Simulation summary

Within r2SCAN+U, CdF24Mn7Ni4 (P312) is found to have a formation energy of -2.67 eV per atom.